Calculated properties

With r2SCAN meta-GGA, we obtain for Hf on Si's site next to Hf on Si's site in alpha-quartz SiO2 (P3221) (in its lowest form at each charge) (remark: the pair may not be bound; not checked against measurements) a lowest principal elastic dipole moment at charge 0 (positive sign: defect expands the lattice) of 6.2 eV, a P_2 (q = 0), elastic dipole tensor eigenvalue with P_1 ≤ P_2 ≤ P_3 (positive for expansion) of 6.3 eV and a highest principal component of the elastic dipole tensor, P_max (charge state 0, positive for expansion of the host) of 15.7 eV.
Calculations on interstitial Ni in MgO (Fm-3m) (in the lowest form on its migration path) with r2SCAN meta-GGA (remark: a rival form or path lies close; the supercell may bias an open shell's anisotropy; not checked against measurements) yield a lowest diagonal component of the elastic dipole tensor in its principal axes, for charge state +2 and a Fermi level at the valence band edge (positive if it swells the crystal) of 23.6 eV, an elastic dipole tensor, middle principal component, q = +2, E_F at VBM, positive if the defect expands the lattice of 25.0 eV and a maximum eigenvalue of the elastic dipole tensor P_ij for q = +2 and E_F = E_VBM (positive = expansive) of 25.2 eV.
Calculations on a complex of a substitutional Be impurity at the Y site and a vacant Y site in cubic Y2O3 (No. 206) (at the energy minimum of the migration path) with GGA-PBEsol (remark: the pair may not be bound; a rival form or path lies close; not checked against measurements) yield a lowest diagonal component of the elastic dipole tensor in its principal axes, for charge state -4 and a Fermi level at the valence band edge (positive if it swells the crystal) of -0.9 eV, an elastic dipole tensor, middle principal component, q = -4, E_F at VBM, positive if the defect expands the lattice of 4.5 eV and a maximum eigenvalue of the elastic dipole tensor P_ij for q = -4 and E_F = E_VBM (positive = expansive) of 21.6 eV.
Calculations on S on As's site next to Si on As's site in zinc-blende GaAs (F-43m) (in its lowest form at each charge) with r2SCAN meta-GGA yield a lowest principal elastic dipole moment at charge 0 (positive sign: defect expands the lattice) of -1.9 eV, a P_2 (q = 0), elastic dipole tensor eigenvalue with P_1 ≤ P_2 ≤ P_3 (positive for expansion) of -1.8 eV and a highest principal component of the elastic dipole tensor, P_max (charge state 0, positive for expansion of the host) of -1.4 eV.
With DD-r2SCAN, we obtain for a complex of a substitutional Mg impurity at the In site and a vacant P site in ZB InP (ground-state configuration in each charge state) a lowest principal elastic dipole moment at charge 0 (positive sign: defect expands the lattice) of -10.1 eV, a P_2 (q = 0), elastic dipole tensor eigenvalue with P_1 ≤ P_2 ≤ P_3 (positive for expansion) of -4.0 eV and a highest principal component of the elastic dipole tensor, P_max (charge state 0, positive for expansion of the host) of -2.7 eV.
Calculations on S on O's site next to a vacancy of O in rutile GeO2 (P42/mnm) (in the lowest form on its migration path) with HSE06 hybrid DFT (remark: a rival form or path lies close; not checked against measurements) yield a lowest principal elastic dipole moment at charge 0 (positive sign: defect expands the lattice) of 6.4 eV, a P_2 (q = 0), elastic dipole tensor eigenvalue with P_1 ≤ P_2 ≤ P_3 (positive for expansion) of 17.8 eV and a highest principal component of the elastic dipole tensor, P_max (charge state 0, positive for expansion of the host) of 19.9 eV.
Calculations on N on O's site next to Si on Al's site in α-Al2O3 (R-3c) (in its lowest form at each charge) with DD-r2SCAN (remark: not checked against measurements) yield a lowest diagonal component of the elastic dipole tensor in its principal axes, for charge state -2 and a Fermi level at the valence band edge (positive if it swells the crystal) of 5.9 eV, an elastic dipole tensor, middle principal component, q = -2, E_F at VBM, positive if the defect expands the lattice of 28.2 eV and a maximum eigenvalue of the elastic dipole tensor P_ij for q = -2 and E_F = E_VBM (positive = expansive) of 30.4 eV.
Calculations on a complex of a substitutional C impurity at the O site and a substitutional Zr impurity at the Ga site in β-Ga2O3 (No. 12) (ground-state configuration in each charge state) with r2SCAN meta-GGA (remark: the pair may not be bound; not checked against measurements) yield a lowest diagonal component of the elastic dipole tensor in its principal axes, for charge state +1 and a Fermi level at the valence band edge (positive if it swells the crystal) of -0.8 eV, an elastic dipole tensor, middle principal component, q = +1, E_F at VBM, positive if the defect expands the lattice of 17.9 eV and a maximum eigenvalue of the elastic dipole tensor P_ij for q = +1 and E_F = E_VBM (positive = expansive) of 18.5 eV.
Calculations on a substitutional Re impurity at the Zn site in wurtzite ZnO (No. 186) (ground-state configuration in each charge state) with HSEsol (remark: not checked against measurements) yield a lowest diagonal component of the elastic dipole tensor in its principal axes, for charge state +3 and a Fermi level at the valence band edge (positive if it swells the crystal) of 12.2 eV, an elastic dipole tensor, middle principal component, q = +3, E_F at VBM, positive if the defect expands the lattice of 19.5 eV and a maximum eigenvalue of the elastic dipole tensor P_ij for q = +3 and E_F = E_VBM (positive = expansive) of 19.5 eV.
Calculations on a complex of a Pt substitutional and Na in an interstitial position in diamond cubic Si (ground-state configuration in each charge state) with DD-r2SCAN (remark: the spin is unsure) yield a lowest diagonal component of the elastic dipole tensor in its principal axes, for charge state +1 and a Fermi level at the valence band edge (positive if it swells the crystal) of 3.5 eV, an elastic dipole tensor, middle principal component, q = +1, E_F at VBM, positive if the defect expands the lattice of 3.9 eV and a maximum eigenvalue of the elastic dipole tensor P_ij for q = +1 and E_F = E_VBM (positive = expansive) of 16.3 eV.
With HSE06 hybrid DFT, we obtain for a complex of a substitutional S impurity at the C site and a substitutional Sc impurity at the Si site in 4H-SiC (ground-state configuration in each charge state) (remark: not checked against measurements) a lowest diagonal component of the elastic dipole tensor in its principal axes, for charge state +1 and a Fermi level at the valence band edge (positive if it swells the crystal) of 10.4 eV, an elastic dipole tensor, middle principal component, q = +1, E_F at VBM, positive if the defect expands the lattice of 33.8 eV and a maximum eigenvalue of the elastic dipole tensor P_ij for q = +1 and E_F = E_VBM (positive = expansive) of 33.8 eV.
With r2SCAN meta-GGA, we obtain for a complex of a substitutional Sr impurity at the Hf site and Li in an interstitial position in monoclinic HfO2 (No. 14) (ground-state configuration in each charge state) (remark: not checked against measurements) a lowest diagonal component of the elastic dipole tensor in its principal axes, for charge state -1 and a Fermi level at the valence band edge (positive if it swells the crystal) of 15.5 eV, an elastic dipole tensor, middle principal component, q = -1, E_F at VBM, positive if the defect expands the lattice of 18.3 eV and a maximum eigenvalue of the elastic dipole tensor P_ij for q = -1 and E_F = E_VBM (positive = expansive) of 29.8 eV.
With r2SCAN meta-GGA, we obtain for Si on B's site next to Si on B's site in cubic BAs (F-43m) (in its lowest form at each charge) (remark: not checked against measurements) a lowest principal elastic dipole moment at charge 0 (positive sign: defect expands the lattice) of 14.5 eV, a P_2 (q = 0), elastic dipole tensor eigenvalue with P_1 ≤ P_2 ≤ P_3 (positive for expansion) of 26.1 eV and a highest principal component of the elastic dipole tensor, P_max (charge state 0, positive for expansion of the host) of 28.2 eV.
Calculations on a complex of a B substitutional and a Sn substitutional in cubic diamond (C) (ground-state configuration in each charge state) with HSE06 hybrid DFT yield a lowest principal elastic dipole moment at charge 0 (positive sign: defect expands the lattice) of 42.0 eV, a P_2 (q = 0), elastic dipole tensor eigenvalue with P_1 ≤ P_2 ≤ P_3 (positive for expansion) of 55.2 eV and a highest principal component of the elastic dipole tensor, P_max (charge state 0, positive for expansion of the host) of 55.2 eV.
With r2SCAN meta-GGA, we obtain for a complex of a substitutional C impurity at the N site and a substitutional S impurity at the N site in c-BN (ground-state configuration in each charge state) (remark: not checked against measurements) a lowest diagonal component of the elastic dipole tensor in its principal axes, for charge state +1 and a Fermi level at the valence band edge (positive if it swells the crystal) of 20.9 eV, an elastic dipole tensor, middle principal component, q = +1, E_F at VBM, positive if the defect expands the lattice of 29.5 eV and a maximum eigenvalue of the elastic dipole tensor P_ij for q = +1 and E_F = E_VBM (positive = expansive) of 30.8 eV.
Calculations on a complex of a substitutional N impurity at the O site and a vacant Sc site in cubic Sc2O3 (ground-state configuration in each charge state) with r2SCAN meta-GGA (remark: not checked against measurements) yield a lowest diagonal component of the elastic dipole tensor in its principal axes, for charge state +2 and a Fermi level at the valence band edge (positive if it swells the crystal) of 1.4 eV, an elastic dipole tensor, middle principal component, q = +2, E_F at VBM, positive if the defect expands the lattice of 5.1 eV and a maximum eigenvalue of the elastic dipole tensor P_ij for q = +2 and E_F = E_VBM (positive = expansive) of 7.1 eV.
Calculations on a complex of a substitutional Cl impurity at the O site and a vacant Cu site in cuprite Cu2O (ground-state configuration in each charge state) with r2SCAN meta-GGA (remark: the supercell may bias an open shell's anisotropy; not checked against measurements) yield a lowest diagonal component of the elastic dipole tensor in its principal axes, for charge state -1 and a Fermi level at the valence band edge (positive if it swells the crystal) of -6.6 eV, an elastic dipole tensor, middle principal component, q = -1, E_F at VBM, positive if the defect expands the lattice of -6.5 eV and a maximum eigenvalue of the elastic dipole tensor P_ij for q = -1 and E_F = E_VBM (positive = expansive) of -4.2 eV.
With r2SCAN meta-GGA, we obtain for Cu on Ga's site in zinc-blende GaSb (F-43m) (in its lowest form at each charge) (remark: not checked against measurements) a lowest diagonal component of the elastic dipole tensor in its principal axes, for charge state -1 and a Fermi level at the valence band edge (positive if it swells the crystal) of -7.3 eV, an elastic dipole tensor, middle principal component, q = -1, E_F at VBM, positive if the defect expands the lattice of -1.0 eV and a maximum eigenvalue of the elastic dipole tensor P_ij for q = -1 and E_F = E_VBM (positive = expansive) of -1.0 eV.
With HSE06 hybrid DFT, we obtain for a S-on-Zn antisite in sphalerite (ZnS) (ground-state configuration in each charge state) (remark: not checked against measurements) a lowest principal elastic dipole moment at charge 0 (positive sign: defect expands the lattice) of -0.8 eV, a P_2 (q = 0), elastic dipole tensor eigenvalue with P_1 ≤ P_2 ≤ P_3 (positive for expansion) of 7.3 eV and a highest principal component of the elastic dipole tensor, P_max (charge state 0, positive for expansion of the host) of 8.1 eV.
With GGA-PBEsol, we obtain for a substitutional Cu impurity at the Zr site in B1 ZrN (remark: not checked against measurements) a lowest principal value of the force dipole tensor (positive when it dilates the crystal) of -2.8 eV, a P_2, elastic dipole tensor eigenvalue with P_1 ≤ P_2 ≤ P_3 (positive for expansion) of -2.8 eV and a largest eigenvalue of the defect force-dipole tensor (positive when the defect expands the lattice) of -1.0 eV.
With HSE06 hybrid DFT, we obtain for a complex of a substitutional O impurity at the F site and a substitutional Y impurity at the Ca site in cubic CaF2 (ground-state configuration in each charge state) (remark: the supercell may bias an open shell's anisotropy; not checked against measurements) a lowest diagonal component of the elastic dipole tensor in its principal axes, for charge state +1 and a Fermi level at the valence band edge (positive if it swells the crystal) of -1.2 eV, an elastic dipole tensor, middle principal component, q = +1, E_F at VBM, positive if the defect expands the lattice of 1.8 eV and a maximum eigenvalue of the elastic dipole tensor P_ij for q = +1 and E_F = E_VBM (positive = expansive) of 2.4 eV.
With DD-r2SCAN, we obtain for a substitutional Pd impurity at the Ga site in zinc-blende GaP (ground-state configuration in each charge state) (remark: not checked against measurements) a lowest diagonal component of the elastic dipole tensor in its principal axes, for charge state -2 and a Fermi level at the valence band edge (positive if it swells the crystal) of -5.0 eV, an elastic dipole tensor, middle principal component, q = -2, E_F at VBM, positive if the defect expands the lattice of 2.2 eV and a maximum eigenvalue of the elastic dipole tensor P_ij for q = -2 and E_F = E_VBM (positive = expansive) of 2.2 eV.
With r2SCAN meta-GGA, we obtain for a complex of a substitutional W impurity at the Hf site and a vacant O site in ordered Hf0.5Zr0.5O2 (No. 7) (ordered alloy, lowest-energy configuration for each charge state) (remark: the spin is unsure; not checked against measurements) a lowest diagonal component of the elastic dipole tensor in its principal axes, for charge state +2 and a Fermi level at the valence band edge (positive if it swells the crystal) of -12.7 eV, an elastic dipole tensor, middle principal component, q = +2, E_F at VBM, positive if the defect expands the lattice of -9.5 eV and a maximum eigenvalue of the elastic dipole tensor P_ij for q = +2 and E_F = E_VBM (positive = expansive) of 0.4 eV.
With r2SCAN meta-GGA, we obtain for a complex of a substitutional Ti impurity at the Zr site and a native O interstitial in baddeleyite (ZrO2) (ground-state configuration in each charge state) (remark: not checked against measurements) a lowest diagonal component of the elastic dipole tensor in its principal axes, for charge state -2 and a Fermi level at the valence band edge (positive if it swells the crystal) of -6.7 eV, an elastic dipole tensor, middle principal component, q = -2, E_F at VBM, positive if the defect expands the lattice of -3.4 eV and a maximum eigenvalue of the elastic dipole tensor P_ij for q = -2 and E_F = E_VBM (positive = expansive) of 3.1 eV.
Calculations on interstitial Al in Si2N2O (Cmc21) (in the lowest form on its migration path) with GGA-PBEsol (remark: not checked against measurements) yield a lowest diagonal component of the elastic dipole tensor in its principal axes, for charge state +3 and a Fermi level at the valence band edge (positive if it swells the crystal) of -24.0 eV, an elastic dipole tensor, middle principal component, q = +3, E_F at VBM, positive if the defect expands the lattice of -22.2 eV and a maximum eigenvalue of the elastic dipole tensor P_ij for q = +3 and E_F = E_VBM (positive = expansive) of -18.9 eV.
Calculations on Ga on Ge's site next to interstitial Li in diamond-cubic Ge (Fd-3m) (in its lowest form at each charge) with HSE06 hybrid DFT yield a lowest principal elastic dipole moment at charge 0 (positive sign: defect expands the lattice) of 3.2 eV, a P_2 (q = 0), elastic dipole tensor eigenvalue with P_1 ≤ P_2 ≤ P_3 (positive for expansion) of 3.2 eV and a highest principal component of the elastic dipole tensor, P_max (charge state 0, positive for expansion of the host) of 3.8 eV.
With HSE06 hybrid DFT, we obtain for a complex of a substitutional S impurity at the As site and a vacant Ga site in CuAu-I ordered In0.5Ga0.5As (ordered alloy, lowest-energy configuration for each charge state) (remark: not checked against measurements) a lowest diagonal component of the elastic dipole tensor in its principal axes, for charge state -2 and a Fermi level at the valence band edge (positive if it swells the crystal) of -8.3 eV, an elastic dipole tensor, middle principal component, q = -2, E_F at VBM, positive if the defect expands the lattice of -6.2 eV and a maximum eigenvalue of the elastic dipole tensor P_ij for q = -2 and E_F = E_VBM (positive = expansive) of -3.9 eV.
With DD-r2SCAN, we obtain for Ca on Al's site next to a vacancy of N in wurtzite AlN (P63mc) (in its lowest form at each charge) (remark: not checked against measurements) a lowest diagonal component of the elastic dipole tensor in its principal axes, for charge state +2 and a Fermi level at the valence band edge (positive if it swells the crystal) of 13.7 eV, an elastic dipole tensor, middle principal component, q = +2, E_F at VBM, positive if the defect expands the lattice of 14.0 eV and a maximum eigenvalue of the elastic dipole tensor P_ij for q = +2 and E_F = E_VBM (positive = expansive) of 24.1 eV.